Computed values

Compound, System, Theory, Remark, Result
hydrogenated amorphous SiCN with 39 atomic percent hydrogen (simulated as Si36N22C28H54), "reaction Si-CH3 + HF → Si-F + CH4 of one molecule with one Si-CH3 bond, at one 1.87 Å bond picked as typical, with the attacked Si bonded to 1 H and 3 C, and the leaving C to 3 H and 1 Si at angles of 105°, 113° and 114° to the bond", r2SCAN on r2SCAN+rVV10 geometries, the same calculation in r2SCAN+rVV10 missed its lab check on reaction energies; the glass is a bond-switching model, "ΔE_rxn (vs. free molecule + empty glass, by-product removed to the gas phase, negative = favourable) -1.78 eV"
the reaction cyclo[CCHCHCHCHCH]* + O* → cyclo[CCCHCHCHCH]* + OH* on Ru(10-15), -, rev-vdW-DF2, not checked against measurements, "reaction energy relative to isolated adsorbed species, without coadsorbate interactions 0.44 eV"
the reaction Cu(hfac)(vtms)* + O* → Cu(CF3C(O)CC(CF3)O)(vtms)* + OH* on Cu(111), "hfac: hexafluoroacetylacetonate, vtms: vinyltrimethylsilane, SiC5H12", r2SCAN+rVV10//rev-vdW-DF2, this method puts whole depositions too far uphill, "reaction energy relative to isolated adsorbed species, without coadsorbate interactions -0.35 eV"
clean tungsten (110) surface, "reaction SiH(NMe2)3 → Si(NMe2)3* + H* (SiH(NMe2)3 = tris(dimethylamino)silane) at a full inhibitor layer of (dimethylamino)trimethylsilane (bound by SiMe3(NMe2) → SiC5H14N* + ½ H2; 2.0 per nm²), less one molecule per cell,, 1.48 nm² cell", r2SCAN+rVV10, not checked against measurements, adsorbed-product state energy with respect to the isolated reactants -3.17 eV
the reaction SiBrCl* → SiBr* + Cl* on Si-terminated Mo3Si(110), -, RPBE//rev-vdW-DF2, not checked against measurements, "reaction energy relative to isolated adsorbed species, without coadsorbate interactions 0.01 eV"
amorphous Si3N4 surface with 4.3 F/nm² and 4.3 NH/nm², "etch step (*N)SiF3 + HCl(g) → *NH + SiClF3(g) (HCl breaking the last Si-N back bond; once the site has reacted with 2 HF), at the Si that starts bonded to F at 1.57, F at 1.57, F at 1.58 and N at 1.68 Å, whose 1.68 Å bond breaks, 1.16 nm² cell", HSE06-D3(BJ)//r2SCAN+rVV10, "not checked against measurements; its edge-sharing tetrahedra may be unusually reactive; one patch of a glass that a learned potential made; one site of one small amorphous model; the reference surface relaxed to a lower form; the surface is metastable, as it has a lower form", energy of the separated products relative to the separated reactants 0.22 eV; adsorbed product complex energy with respect to the isolated reactants -0.18 eV; E_des of the gaseous product 0.40 eV
the reaction AlHF2* → AlHF* + F* on Al-terminated Al3Ti(110), -, rev-vdW-DF2, this method puts whole depositions too far uphill, "reaction energy relative to isolated adsorbed species, without coadsorbate interactions 0.47 eV"
reaction TiCl4* + Si* → TiCl3* + SiCl* on Si-terminated TiSi(210) (axes b < c < a), -, r2SCAN+rVV10//rev-vdW-DF2, this method puts whole depositions too far uphill, "reaction energy relative to isolated adsorbed species, without coadsorbate interactions 0.18 eV"
"loss of one H atom from adsorbed CoH(PF3)4 to the Al/Co-terminated CoAl(110) surface, leaving Co(PF3)4* and H*", -, r2SCAN+rVV10//rev-vdW-DF2, this method puts whole depositions too far uphill; the slab's lower magnetic state isn't used, "reaction energy relative to isolated adsorbed species, without coadsorbate interactions -2.24 eV"
(110) surface of molybdenum carrying 3.6 I per nm² on the terrace, "etch step *MoI + *I → MoI2(g) (the Mo is an adatom, and takes I from the terrace), 1.12 nm² cell", r2SCAN+rVV10, not checked against measurements; other bonds change too; the open-shell product is less sure, "ΔEr for forming the separated products 6.18 eV; energy change on desorption of the gaseous product 6.16 eV; product desorption energy, starting from its lowest-energy adsorption mode found 6.38 eV"
F-terminated α-Al2O3(0001) (15.3 F/nm²), "ligand transfer F* + AlCl(CH3)2 → Cl* + AlF(CH3)2, which hands Cl to a top Al atom (originally bonded to 3 O and 3 F), 1.37 nm² cell", ωB97M-V//r2SCAN+rVV10, not checked against measurements; a surface atom is also pulled from its site, "final-state energy before desorption, relative to the separated reactants 0.62 eV"
the reaction RhCl(CO)2* + AlCl3* → AlCl4* + Rh(CO)2* on Al/Rh-terminated RhAl(110), -, RPBE//rev-vdW-DF2, this method puts whole depositions too far uphill, "reaction energy relative to isolated adsorbed species, without coadsorbate interactions -0.45 eV"